{"formula": "cubic PbHfO3", "sg": "Pm-3m, #221", "xc": "GLLB-SC", "effective mass of electrons [m_0]": 0.34}